First-principles data

When Bi₂GeTe₄ in R3̄m (R3̄m ordering, 20% unlike pairs) is calculated with LDA (remark: doubtful: it includes the strain energy of another functional's geometry), the energy difference ΔE with respect to the R3̄m arrangement having 40% dissimilar-atom pairs is 18.83 meV/atom.
We ran MS0 on strontium bismuth sulfide (SrBi₂S₄) in R3̄m (R3̄m ordering, 20% unlike pairs) (remark: doubtful: it includes the strain energy of another functional's geometry) and found that its energy difference ΔE with respect to the R3̄m arrangement having 40% dissimilar-atom pairs is 204.2 meV/atom.